Calculated properties

Crystal, System, Theory, Remark, Quadrupole coupling C_Q of ⁷¹Ga [MHz]
amorphous Ga-Zn oxide (Ga:Zn = 5:1), "Ga atom (bonded to 4 O; to 5 O without the defect; 3.47 Å from the defect) at two interstitial H from a split H2 (charge 0; as one H on metal and a hydroxyl; the metals nearest to either H are Ga at 1.6 Å, Ga at 2.4 Å, Ga at 2.5 Å, Zn at 2.8 Å and Ga at 3.0 Å)", HSE06 on r2SCAN geometries, such values missed their lab check; a learned potential made the glass, 17.1